r2SCAN run on Sr4PtCu3 (Pmm2) finished: compression modulus = 34 GPa
r2SCAN+U run on monoclinic SrFeSbO5 (C2/c) finished: magnitude of the spin contribution to the iron magnetic moment in the presence of SOC = 3.78 μB
r2SCAN run on monoclinic Pd2Pt8Zn (C2/m) finished: ρ × λ (worst axis) = 13.2 ×10⁻¹⁶ Ω m²
r2SCAN+U run on orthorhombic CeB2O4F (Pbca) finished: average Bader volume per Ce atom = 16.9 Å^3, average Bader volume per B atom = 1.6 Å^3, average Bader volume per O atom = 15.1 Å^3, average Bader volume per F atom = 13.7 Å^3
r2SCAN+rVV10 run on rhombohedral Hf3NbS8 (R-3m) finished: Hf 5d PDOS at EF (states/eV/Hf atom) = 0.12, Nb 4d PDOS at EF (states/eV/Nb atom) = 1.12, S 3p PDOS at EF (states/eV/S atom) = 0.072
r2SCAN run on hexagonal Sc3P2Te (P6_3/mmc) finished: Sc 3d PDOS at EF (states/eV/Sc atom) = 0.47, P 3p PDOS at EF (states/eV/P atom) = 0.030, Te 5s PDOS at EF (states/eV/Te atom) = 0.003, Te 5p PDOS at EF (states/eV/Te atom) = 0.034
r2SCAN run on orthorhombic Nb2Ni2Al (Cmmm) finished: mean interband ε″ (800–2500 nm) = 37
r2SCAN run on orthorhombic CuInHfSeS2 (Cmcm) finished: number of electrons in occupied 3d states per Cu atom = 9.7, occupied Cu 3d band centre relative to the VBM = -2.62 eV, number of electrons in occupied 5s states per In atom = 1.9, occupied In 5s band centre relative to the VBM = -3.43 eV, number of electrons in occupied 5p states per In atom = 0.9, number of electrons in occupied 5d states per Hf atom = 2.7